Computed values

- an O vacancy holding one H in amorphous In-Si oxide (In:Si = 5:1), mean over 5 sites with 4 In around the site: HSE06 (remark: a learned potential made the glass; not checked against measurements) ΔE per H for filling the vacancy from H2(g), q = 0 (empty) → +1 (filled), EF = E_CBM (negative = favorable) -0.23 eV
- H-occupied O vacancy in amorphous Sn-Zn oxide with Sn:Zn = 1:1, mean value over the sites: HSE06 (remark: a learned potential made the glass; not checked against measurements) ΔE per H for filling the vacancy from H2(g), q = 0 (empty) → +1 (filled), EF = E_CBM (negative = favorable) -0.10 eV, ΔE per H for filling the vacancy from H2(g), q = +2 (empty) → +1 (filled), EF = E_CBM (negative = favorable) -0.43 eV
- H-occupied O vacancy in amorphous In-Sn oxide with In:Sn = 5:1, mean value over the sites: r2SCAN (remark: a learned potential made the glass; not checked against measurements) ΔE per H for filling the vacancy from H2(g), q = 0 (empty) → +1 (filled), EF = E_CBM (negative = favorable) -1.02 eV, ΔE per H for filling the vacancy from H2(g), q = +2 (empty) → +1 (filled), EF = E_CBM (negative = favorable) 0.50 eV
- H-occupied O vacancy in amorphous In-W oxide with In:W = 14:1, mean value over the sites: HISS (remark: a learned potential made the glass; not checked against measurements; only 6 of 12 sites gave a value) ΔE per H for filling the vacancy from H2(g), q = +2 (empty) → +1 (filled), EF = E_CBM (negative = favorable) -0.10 eV